Simulation summary

Task: estimate the rSCAN result for the (11-20) surface of Ge2SiC in R3m (3.5 Å film).
Answer: electron affinity 4.25 eV

Task: estimate the SCAN result for the (11-20) surface of Cd5S3Se2 in R3m (6.3 Å film).
Answer: electron affinity 4.00 eV

Q: What does PBE+D3(BJ) give for ordered Cd₀.₂Mg₀.₈S₀.₈Te₀.₁Se₀.₁ in Pm, no. 6?
A: The theoretical band gap is 1.34 eV.

Task: estimate the DFT (r2SCAN) result for MnBi (10-10) in P6₃/mmc, no. 194 (14.6 Å slab).
Answer: density of states within about 0.2 eV of the Fermi level 0.374 states/eV per atom and largest spin moment on one atom 3.901 μB

Task: estimate the DFT-PBEsol result for Cs₂H₂SeSO₈ in Pc, no. 7.
Answer: density 3.560 g/cm³, mean distance to the nearest neighbour 1.604 Å, lattice constant a 8.266 Å, lattice constant b 5.927 Å, lattice constant c 11.18 Å and β of the conventional cell 120.3 °

Q: What does PET-OMat-S (machine-learned potential) give for In2SbAs in P-4m2?
A: The elastic Debye temperature is 205.0 K.

Q: What does r2SCAN+rVV10 give for a neutral Ru vacancy in CsCl-type RuSi in Pm-3m (32-atom cell)?
A: The density of states within about 0.4 eV of the Fermi level is 0.188 states/eV per atom.

Task: estimate the DFT-PBEsol result for ordered TaAs₀.₅P₀.₅ (010) in Imm2, no. 44 (5.1 Å slab).
Answer: density of states within about 0.2 eV of the Fermi level 0.936 states/eV per atom

Q: What does DFT-PBE give for half-Heusler LuPtBi in F-43m?
A: The density of states within about 0.2 eV of the Fermi level is 0.077 states/eV per atom.

Task: estimate the DFT-PBEsol result for the neutral hydrogen interstitial in CrB-type NiB (supercell of 24 atoms, under boron-rich conditions).
Answer: formation energy 1.37 eV

Q: What does DFT-PBE give for Sc₂AlN₃ in I4/mmm, no. 139?
A: The volume is 10.6 Å³ per atom.

Q: What does optB88-vdW give for a sheet of WSTe in R3m (1 layer) (remark: doubtful)?
A: The electron affinity is 3.28 eV.

Task: estimate the DFT (r2SCAN) result for a gallium-on-indium substitution (site 2 of 2) in CuIn₂Al₃O₈ in P1, no. 1 (1-in-4 replacement) (remark: doubtful).
Answer: density of states within about 0.4 eV of the Fermi level 0.021 states/eV per atom

Q: What does DFT-PBE give for a (001)-oriented film of TiSi₂ (ca. 11 Å thick, outermost titanium exchanged for nickel)?
A: The density of states within about 0.2 eV of the Fermi level is 0.441 states/eV per atom.

Task: estimate the HSE06@PBE result for an atomically thin sheet of MoSeTe in P-3m1, no. 164 (1 layer thick) (remark: doubtful).
Answer: electron affinity 3.05 eV

Task: estimate the MACE-MPA-0 (machine-learned potential) result for ordered Al₀.₂In₀.₆Ga₀.₂P₀.₆As₀.₄ in Pm, no. 6.
Answer: volume 25.4 Å³ per atom